tetragonal CaMg<sub>30</sub>VO<sub>32</sub> in P4/mmm, temperature: 300, mass of: Ca, mass: 92.9 by Boltzmann equation in r²SCAN+U, with Ca's mass set to 92.9 (remark: without scattering by spins) => lattice thermal conductivity along b at 300 K by the Boltzmann equation in r2SCAN+U, with one element's mass changed 24.09 W/(m K), lattice thermal conductivity along c at 300 K by the Boltzmann equation in r2SCAN+U, with one element's mass changed 23.64 W/(m K)
tetragonal copper(II) chromite in I4<sub>1</sub>/amd, temperature: 300, grain: 20, mass of: Cu, mass: 16.0 by Boltzmann equation in r²SCAN+U, with Cu's mass set to 16 (remark: without scattering by spins) => lattice thermal conductivity along b at 300 K by the Boltzmann equation in r2SCAN+U, with one element's mass changed 11.86 W/(m K), lattice thermal conductivity along c at 300 K by the Boltzmann equation in r2SCAN+U, with one element's mass changed 10.02 W/(m K), mean lattice thermal conductivity in grains of 20 nm at 300 K by the Boltzmann equation in r2SCAN+U, with one element's mass changed 3.95 W/(m K)
LiNbO3-type manganese(II) titanate, temperature: 300, mass of: Mn, mass: 24.0 by Boltzmann equation in r²SCAN+U, with Mn's mass set to 24 (remark: without scattering by spins) => lattice thermal conductivity along b at 300 K by the Boltzmann equation in r2SCAN+U, with one element's mass changed 8.90 W/(m K), lattice thermal conductivity along c at 300 K by the Boltzmann equation in r2SCAN+U, with one element's mass changed 8.27 W/(m K)
orthorhombic LiMnVO<sub>4</sub> in Cmcm, temperature: 300, mass of: Li, mass: 63.5 by Boltzmann equation in r²SCAN+U, with Li's mass set to 63.5 (remark: without scattering by spins) => lattice thermal conductivity along b at 300 K by the Boltzmann equation in r2SCAN+U, with one element's mass changed 3.51 W/(m K), lattice thermal conductivity along c at 300 K by the Boltzmann equation in r2SCAN+U, with one element's mass changed 4.32 W/(m K)
cubic SrCu<sub>3</sub>O<sub>4</sub> in Pm-3n, temperature: 300, mass of: Sr, mass: 40.1 by Boltzmann equation in r²SCAN+U, with Sr's mass set to 40.1 (remark: without scattering by spins) => lattice thermal conductivity along b at 300 K by the Boltzmann equation in r2SCAN+U, with one element's mass changed 12.41 W/(m K), lattice thermal conductivity along c at 300 K by the Boltzmann equation in r2SCAN+U, with one element's mass changed 12.41 W/(m K)
rhombohedral BiFeO3 in R3c, temperature: 300, mass of: Bi, mass: 87.6 by Boltzmann equation in r²SCAN+U, with Bi's mass set to 87.6 (remark: without scattering by spins) => lattice thermal conductivity along b at 300 K by the Boltzmann equation in r2SCAN+U, with one element's mass changed 4.08 W/(m K), lattice thermal conductivity along c at 300 K by the Boltzmann equation in r2SCAN+U, with one element's mass changed 4.11 W/(m K)
cubic K<sub>2</sub>LiCuF<sub>6</sub> in Fm-3m, temperature: 300, mass of: Li, mass: 1.0 by Boltzmann equation in r²SCAN+U, with Li's mass set to 1 (remark: without scattering by spins) => lattice thermal conductivity along b at 300 K by the Boltzmann equation in r2SCAN+U, with one element's mass changed 3.00 W/(m K), lattice thermal conductivity along c at 300 K by the Boltzmann equation in r2SCAN+U, with one element's mass changed 3.00 W/(m K)
FeTi2O5 in Cmcm, temperature: 300, mass of: Ti, mass: 157.2 by Boltzmann equation in r²SCAN+U, with Ti's mass set to 157.2 (remark: without scattering by spins) => lattice thermal conductivity along b at 300 K by the Boltzmann equation in r2SCAN+U, with one element's mass changed 6.49 W/(m K), lattice thermal conductivity along c at 300 K by the Boltzmann equation in r2SCAN+U, with one element's mass changed 5.95 W/(m K)